- single Zn atom adsorbed on TiN(111) with a complete F overlayer at the bulk-continuation N sites: r2SCAN+rVV10 (remark: an idealized termination) distance to the nearest F atom (at the easiest hop's saddle) 3.26 Å, height above the clean surface's outermost atom (at the easiest hop's saddle) 2.93 Å, Bader charge (at the easiest hop's saddle) 0.04 e, magnitude of its Hirshfeld spin moment (at the easiest hop's saddle) 0.00 μB